DFT results

the reaction NiCp(NO)* → Ni(NO)* + (Cp)* on Al/Ni-terminated NiAl(110) precovered with 6.4 CH3 per nm², 0.94 nm² cell | optB88-vdW//rev-vdW-DF2 (remark: the same calculation in rev-vdW-DF2 missed its lab check on clean surfaces' barriers; a lower path may have been missed; only an estimate, as no saddle converged) | activation energy (Ea) relative to the adsorbed reactant state: 2.43 eV | apparent activation energy relative to the gas-phase reactant: 0.52 eV
the reaction CHCHCO* → C2H2* + CO* on Ir(100) | rev-vdW-DF2 (remark: this method missed its lab check) | activation energy (Ea) relative to the adsorbed reactant state: 0.05 eV